* Ti5Pt4Pd (P4/mmm), (110) surface, 3.9 Å film: HSE06 density of electronic states g(E) within roughly 0.2 eV on either side of the Fermi level 0.813 states/eV per atom